DFT results

## β-Si3N4 in P63/m, As on Si's site, net spin 0 μB at charge +1 and 1 μB at charge 0
DFT (r2SCAN) results
remark: one charge is never the lowest (negative U); such values missed their lab check
emission width at 0 K (electron capture at charge +1): 0.58 eV
emission width at 0 K (hole capture at charge 0): 0.68 eV

## monoclinic HfO2 in P21/c, P on O's site, on the O site with 3 Hf neighbours at a mean 2.08 Å, net spin 0 μB at charge +7 and 1 μB at charge +6
hybrid DFT (HSE06) results
remark: it has rearranged away from the named sites; one charge is never the lowest (negative U); an unsure charge correction; such values missed their lab check
emission width at 0 K (electron capture at charge +7): 0.41 eV

## c-silicon, boron interstitial (B_i), net spin 1 μB at charge 0 and 0 μB at charge -1
DD-r2SCAN results
remark: one charge is never the lowest (negative U); such values missed their lab check
emission width at 0 K (hole capture at charge -1): 0.16 eV

## 4H-silicon carbide, silicon-site mercury (Hg_Si), on the hexagonal site of Si, net spin 1 μB at charge -1 and 0 μB at charge -2
DFT (r2SCAN) results
remark: such values missed their lab check
emission width at 0 K (electron capture at charge -1): 0.33 eV
emission width at 0 K (hole capture at charge -2): 0.28 eV